{"compound": "AlZn3Zr3", "space_group": "Imm2", "method": "r2SCAN", "magnetisation [T]": 0.081, "spin polarisation at Fermi level [%]": -16}
{"compound": "FePt6W", "space_group": "C2/m", "method": "r2SCAN", "magnetisation [T]": 0.41, "spin polarisation at Fermi level [%]": 2}
{"compound": "Rb2S6ScU2", "space_group": "C2/m", "method": "r²SCAN+rVV10", "magnetisation [T]": 0.18, "spin polarisation at Fermi level [%]": 100}
{"compound": "Co3K2S4", "space_group": "Fmmm", "method": "r2SCAN", "magnetisation [T]": 0.19}
{"compound": "MoCrNiIr", "space_group": "Pmmm", "method": "r2SCAN", "magnetisation [T]": 0.21, "spin polarisation at Fermi level [%]": -12}
{"compound": "Ag2PuO4", "space_group": "P2/m", "method": "r2SCAN", "magnetisation [T]": 0.18}
{"compound": "BiTiZn", "space_group": "I4/mmm", "method": "r2SCAN", "magnetisation [T]": 0.055, "spin polarisation at Fermi level [%]": -5}
{"compound": "MnO2", "space_group": "R-3m", "method": "r²SCAN+U+rVV10", "magnetisation [T]": 1.11}